Computed values

We ran HSE06 on a Si vacancy near the interface of nitrided SiO2 on Si0.75Ge0.25(110) strained to Si (distance into Si₀.₇₅Ge₀.₂₅ from interface 1: 2.7 Å, first coordination shell of 2 Ge and 2 Si) (remark: one site in one model; one charge is only metastable; a nearby site is lower; a lower state of another sort isn't counted; includes a wider rearrangement of the stack; its rebonding leaves an atom further out short of a bond; not converged with the cell's size; this method missed its lab check) and found that its ε_vert(+2→+1) − E_VBM(Si₀.₇₅Ge₀.₂₅) is 0.07 eV, its E(q = +1, geometry of q = +2) − E(q = +1, relaxed geometry) is 0.34 eV and its ΔQ (+2/+1) is 3.1 amu^½ Å.